cubic Y2O3 in Ia-3, Hf on Y's site next to interstitial O, charge 0, spin 1/2, on the Y site with 6 O at a mean 2.28 Å, about C1 symmetry, nucleus: Y with 6 O at 2.25 to 2.30 Å, 4.15 Å from the atom with the most spin | PBEsol on HSE06 geometries (remark: this charge is never the stable one) | integrated spin magnetization in the atom's Voronoi volume 0.006 electrons
c-In₂O₃, (Mo_In + Fᵢ) complex, charge +1, spin 1/2, on the In site with 6 O at a mean 2.19 Å, about C1 symmetry, nucleus: Mo with 6 O at 1.85 to 2.18 Å and 1 F at 2.07 Å, part of the defect and with the most spin | DD-PBE0 on HSE06 geometries | integrated spin magnetization in the atom's Voronoi volume 0.826 electrons
diamond cubic Si in Fd-3m, In on Si's site next to Se on Si's site, charge 0, spin 1/2, about C3v symmetry, nucleus: Si with 3 Si at 2.34 Å and 1 Se at 2.48 Å, with the most spin, mean of 3 alike | PBEsol on HSE06 geometries (remark: probably depends on the cell's size) | integrated spin magnetization in the atom's Voronoi volume 0.095 electrons
HfZrO₄ in Pc, (N_O + Sc_Hf) complex, polar orthorhombic phase, Hf and Zr in alternate (001) planes, charge +3, spin 1/2, on the O site with 2 Hf and 1 Zr at a mean 2.11 Å, about C1 symmetry, nucleus: Hf with 6 O at 2.05 to 2.23 Å and 1 N at 2.30 Å, 2.3 Å from the atom with the most spin | DD-PBE0 on HSE06 geometries | integrated spin magnetization in the atom's Voronoi volume 0.003 electrons
diamond-cubic Ge in Fd-3m, (S_Ge + V_Ge) complex, at the measured lattice, charge +1, spin 1/2, about Cs symmetry, nucleus: Ge with 3 Ge at 2.47 to 2.54 Å, 3.52 Å from the atom with the most spin, mean of 2 alike | HSE06 (remark: probably depends on the cell's size; sensitive to the k-mesh) | integrated spin magnetization in the atom's Voronoi volume 0.049 electrons | site-projected net spin of s character (PAW sphere) 0.010 electrons | atomic p spin population ρp (PAW sphere) 0.017 electrons | d-orbital spin population in the atom's PAW sphere 0.002 electrons
rutile SnO₂, (Ga_Sn + In_Sn) complex, charge -1, spin 1/2, about Cs symmetry, nucleus: Sn with 6 O at 2.04 to 2.07 Å, 4.78 Å from the atom with the most spin | HSE06 | integrated spin magnetization in the atom's Voronoi volume 0.000 electrons
zinc-blende GaP in F-43m, vacancy of P next to interstitial H, charge -1, spin 1/2, about Cs symmetry, nucleus: Ga with 1 H at 2.29 Å and 3 P at 2.39 to 2.40 Å, with the most spin | DD-PBE0 on HSE06 geometries | integrated spin magnetization in the atom's Voronoi volume 0.328 electrons
4H-SiC in P6₃mc, (Ti_Si + Fᵢ) complex, 4H polytype, charge 0, spin 1/2, on the quasi-cubic site of Si, about Cs symmetry, nucleus: C with 4 Si at 1.86 to 1.89 Å, 3.86 Å from the atom with the most spin, mean of 2 alike | r²SCAN on HSE06 geometries (remark: this charge is never the stable one) | integrated spin magnetization in the atom's Voronoi volume 0.009 electrons